| Compound | Symmetry | Method | Atomic volume [Å³ per atom] |
|---|---|---|---|
| rhombohedral Pt2Au3 | No. 166 | r²SCAN | 17 |
| tetragonal SrRhGeSi2 | No. 107 | r²SCAN | 19 |
| Cs2AmCl8 | C2/m | r²SCAN+rVV10 | 34 |
| orthorhombic CsAc2AgS4 | No. 63 | r²SCAN+rVV10 | 30 |
| orthorhombic Sr3Mg2In3 | No. 71 | r²SCAN | 30 |
| monoclinic K2U2NpS6 | No. 12 | r²SCAN+rVV10 | 29 |
| tetragonal BaPd2SnAs | No. 139 | r²SCAN | 23 |
| tetragonal MgCuAu14 | No. 123 | r²SCAN | 17 |
| monoclinic V6Cr3Mn | No. 11 | r²SCAN | 13 |
| rhombohedral Mg2Am3Sb3O14 | No. 166 | r²SCAN | 13 |
| monoclinic Na4LiIO6 | No. 12 | r²SCAN | 12 |
| monoclinic RbGaGeS4 | No. 4 | r²SCAN+rVV10 | 27 |
| rhombohedral Y8As3Te4Se | No. 166 | r²SCAN+rVV10 | 27 |
| monoclinic CaLaY4 | No. 12 | r²SCAN | 35 |
| orthorhombic IrCu3Zn4 | No. 51 | r²SCAN | 13 |
| rhombohedral K3Pt2O6 | No. 148 | r²SCAN | 17 |
| orthorhombic Mg2InSn3 | No. 65 | r²SCAN | 25 |
| orthorhombic Zr2O | No. 58 | r²SCAN | 16 |
| tetragonal BaPd2Zn2 | No. 139 | r²SCAN | 21 |
| monoclinic Sm2AlGe6 | No. 12 | r²SCAN | 21 |
| FeIrGa | P-62m | r²SCAN | 14 |
| CaMnCuC | P4/nmm | r²SCAN | 15 |
| monoclinic La8Ag2Al | No. 12 | r²SCAN | 32 |
| orthorhombic La2Au5Al3 | No. 72 | r²SCAN | 21 |